Computed values

With r2SCAN+rVV10, we obtain for the O_i^{0} defect in Mg4SnSiO8 (C2/m, no. 12) (supercell of 28 atoms) a calculated largest energy gap near the Fermi level of 2.860 eV and a calculated ε(lowest unoccupied) − ε(highest occupied) of 2.860 eV. Calculations on Ca7Mg2SN5 (P1, no. 1) (short dopant–dopant distance) with MS1 yield a calculated largest energy gap near the Fermi level of 0.924 eV and a calculated ε(lowest unoccupied) − ε(highest occupied) of 0.441 eV. Calculations on tetragonal BaTiO3 (P4mm) with DD-r2SCANH yield a calculated largest energy gap near the Fermi level of 3.562 eV and a calculated ε(lowest unoccupied) − ε(highest occupied) of 3.562 eV. In experiments on it, the band gap is 3.3 eV (tetragonal). Calculations on the Bi_As defect in Sr2As (I4/mmm, no. 139) (1-in-10 replacement) with PBEsol0 (remark: doubtful) yield a calculated largest energy gap near the Fermi level of 0.398 eV and a calculated ε(lowest unoccupied) − ε(highest occupied) of 0.398 eV.